formula	space group	system	method	remark	result	experiment
durangite (NaAlAsO4F)	-	-	HSE06	-	unit-cell parameter a 6.611 angstrom; unit-cell edge length b 8.519 angstrom; c-axis lattice parameter 7.057 angstrom; calculated density 3.857 g/cm³; mean NN distance 1.798 angstrom; β (conventional cell) 115.7 deg	density = 3.915 g/cm³ (durangite, monoclinic, calculated from X-ray cell)
Ta8Pd (1 0 0)	I4/mmm	19.3 Å thin film	r²SCAN	-	surface energy 3.33 J m-2	-
lisiguangite (CuPtBiS3)	-	(0 0 1) surface, 6.2 Å thin film	r2SCAN+D3(BJ)-ATM+SOC	-	IP 5.11 eV	-
CoRhAs2	P21/m	-	PBEsol+DMFT	-	largest persistent d-electron local moment in the paramagnet 0.224 Bohr magnetons; instantaneous d-shell moment (maximum over sites) 1.385 Bohr magnetons; mass enhancement factor 1.315	-
Ba2Rh	P-3m1	neutral Ba vacancy (site 1 of 3), 36-atom cell	r²SCAN	-	density of states within about 0.4 eV of the Fermi energy 0.610 states/eV per atom	-
TiNbV4	F-43m	niobium-site zirconium, 1/4 substitution	r²SCAN	-	density of states within about 0.4 eV of the Fermi energy 1.729 states/eV per atom	-
Ca2Ir2Al3 (1 0 0)	C2/m	9.4 Å thin film	PBEsol	-	work function Φ 3.46 eV	-
NbCo4Al5	P4/mmm	-	PBEsol	-	E_f -0.56 eV per atom	-
Zn8S4Se3Te	P3m1	sulfur-site antimony (site 3 of 4), 1/12 substitution	r²SCAN	-	unit-cell parameter a 3.961 angstrom; c-axis lattice parameter 26.10 angstrom; average distance from the dopant site to its 4 nearest neighbors 2.567 angstrom; per-atom volume change ΔV/V_0 1.649 %	-
Au3In	Pmmn	-	vdW-DF-cx	-	density of states within about 0.2 eV of the Fermi energy 0.313 states/eV per atom	-
Y5PtZn4	P4/mmm	(110) surface, 7.5 Å film	r²SCAN	-	surface energy 1.18 J m-2	-
Cs4Au2AsBi	Amm2	neutral arsenic vacancy defect, 32-atom host supercell	TM	doubtful	M_tot per cell 0.499 Bohr magnetons; largest local spin magnetic moment μ_spin 0.019 Bohr magnetons	-
Sc2MoSi2 (1 0 0)	P4/mbm	6.7 Å thin film	r²SCAN	-	surface energy 2.34 J m-2	-
CaLa2Ni2 (1 0 0)	Cmmm	4.1 Å thin film	HSE06	-	work function Φ 2.11 eV	-
SnGe2Si2 (0 0 1)	C2/m	11.0-Å-thick slab passivated with hydrogen	LDA	-	conduction band minimum below the vacuum level 3.96 eV	-
La3Zn2Sn2	Immm	neutral zinc vacancy defect, 35-atom host supercell	r²SCAN	-	mean radial displacement of the defect's first coordination shell (positive outward) -0.030 angstrom; maximum host-atom displacement 0.132 angstrom	-
HfTaGa	Ima2	-	HSE06	-	density of states within about 0.4 eV of the Fermi energy 0.320 states/eV per atom	-
Ge3Si (0 1 0)	Pmc21	20.6-Å-thick slab passivated with hydrogen	HSE06	-	conduction band minimum below the vacuum level 3.42 eV	-
Sc3SnO	C2/m	-	WC	-	density of states within about 0.4 eV of the Fermi energy 0.861 states/eV per atom	-
Ti6Bi2N	-	film, in (0001) orientation,, slab thickness of about 14 Å, surface indexed in the ordered cell	BEEF-vdW	-	work function Φ 4.09 eV	-
Lu4SnGe3O14	R-3m	-	TASK	-	computed band-gap energy 4.66 eV	-
ZrSn2S6	P-31m	two-dimensional crystal, 3L	HSE06+D3	-	cleavage energy E_cl 0.22 J m-2	-
In4Pb3GeTe4	Pm	-	vdW-DF3-opt1	doubtful: it includes the strain energy of another functional's geometry	E_f -0.05 eV per atom	-
In2Al5GaTeSe3S4	Cm	-	rVV10	-	computed band-gap energy 0.16 eV	-